{"compound": "OH-terminated amorphous Ta2O5 (4.7 OH nm⁻²)", "system": "acetic acid adsorbed, cell footprint 1.27 nm²", "method": "r²SCAN+rVV10", "remark": "one patch of a glass that a learned potential made; the slab has a lower form", "shortest distance from the molecule's O to the surface's Ta [Å]": 2.16, "shortest distance from the molecule's H to the surface's O [Å]": 1.44, "elongation of the molecule's most stretched O-H bond on adsorption [%]": 10, "net Bader charge of the adsorbed molecule [e]": 0.02}